We ran G0W0@r2SCAN + r2SCAN+rVV10 relaxation energies on Te-site Bi in cubic ordered Mg₀.₇₅Cd₀.₂₅Te (P4̄3m, no. 215) (chemically ordered alloy) (remark: spin-orbit coupling matters here, and is left out; the host's gap may be too narrow; not converged with the cell's size; not checked against measurements) and found that its transition level above valence band (0/-1) is 1.47 eV.

We ran HISS on an O interstitial paired with Si-site P in β-N₄Si₃ (P6₃/m, no. 176) (M_tot = 0 μ_B at q = +1, M_tot = 1 μ_B at q = 0, metastable state at q = +1) (remark: it has rearranged away from the named sites; the pair isn't bound at some charges; this method missed its lab check) and found that its transition level above valence band (+1/0) is 0.81 eV and its transition level below conduction band (+1/0) is 5.81 eV.

We ran DFT-HSE06 on As on Si's site next to P on Si's site in 4H-SiC (P63mc) (in its lowest form at each charge) (remark: the pair may not be bound; its two charges lie on unlike sites or axes; not checked against measurements) and found that its transition level above valence band (+2/0) is 2.83 eV, its pressure coefficient of the transition level's height above the valence band (+2/0) is 18 meV/GPa and its pressure coefficient of the transition level's depth below the conduction band (+2/0) is -16 meV/GPa.

When P on Si's site next to P on Si's site in alpha-quartz SiO2 (P3221) (net spin 1 μB at charge +1 and 0 μB at charge 0) is calculated with HISS (remark: one charge is never the lowest (negative U); this method missed its lab check), the transition level above valence band (+1/0) is 4.41 eV and the transition level below conduction band (+1/0) is 4.57 eV.

We ran dielectric-dependent range-separated hybrid r2SCAN on a pair of C-on-Se defects facing each other across a suspended 2H-WSe₂ monolayer (remark: such values missed their lab check) and found that its transition level above valence band (0/-1) is 1.08 eV, its transition level below conduction band (0/-1) is 1.50 eV, its transition level relative to the vacuum level (0/-1) is -4.69 eV, its transition level above valence band (-1/-2) is 2.09 eV, its transition level below conduction band (-1/-2) is 0.48 eV and its transition level relative to the vacuum level (-1/-2) is -3.67 eV.

When interstitial Ta in stibnite Sb2S3 (Pnma) is calculated with r2SCAN+rVV10 with HSE06 band edges (remark: a lower state may be missing; spin-orbit coupling matters here, and is left out; less sure for a partly filled d or f shell; an unsure finite-size correction), the transition level above valence band (+5/+3) is 1.01 eV and the transition level below conduction band (+5/+3) is 0.81 eV.

When Sb-site I in GaSb is calculated with DD-RSH-CAM (remark: an unsure finite-size correction; spin-orbit coupling matters here, and is left out), the transition level above valence band (+2/0) is 0.72 eV and the transition level below conduction band (+2/0) is 0.29 eV.

When Bi-site In in alpha-Bi₂Te₃ is calculated with r2SCAN+rVV10 with HSE06 band edges (remark: spin-orbit coupling matters here, and is left out; a charge may not be stable; this method missed its lab check), the transition level above valence band (0/-1) is 0.81 eV and the transition level below conduction band (0/-1) is 0.04 eV.

We ran DFT-HSE06 on Hf-site Ni in tetragonal HfO₄Si (I4₁/amd, no. 141) (net magnetization 3 μB (q = +1), 2 μB (q = 0)) and found that its transition level above valence band (+1/0) is 0.97 eV and its transition level below conduction band (+1/0) is 6.28 eV.

When O-site N paired with Hf-site Ga in ordered Hf₀.₅Zr₀.₅O₂ (Pc, no. 7) (ordered alloy, lowest-energy configuration for each charge state) is calculated with DFT-HSE06 (remark: its two charges lie on unlike sites or axes; not checked against measurements), the transition level above valence band (+1/-2) is 2.37 eV, the pressure coefficient of the transition level's height above the valence band (+1/-2) is -2 meV/GPa and the pressure coefficient of the transition level's depth below the conduction band (+1/-2) is 13 meV/GPa.

We ran DFT-r2SCAN on Ge-site Tc in rutile GeO₂ (net magnetization 3 μB (q = 0), 2 μB (q = -1)) (remark: one charge would lose its carrier to a band; this method missed its lab check) and found that its transition level above valence band (0/-1) is 2.80 eV and its transition level below conduction band (0/-1) is -0.29 eV.

When Sb-site Bi in antimonselite (Sb₂Se₃) (4c Wyckoff site, 6 Se neighbors, mean distance 2.95 Å) is calculated with r2SCAN+rVV10 with HSE06 band edges (remark: spin-orbit coupling matters here, and is left out; a charge may not be stable), the transition level above valence band (+2/0) is 0.12 eV and the transition level below conduction band (+2/0) is 1.30 eV.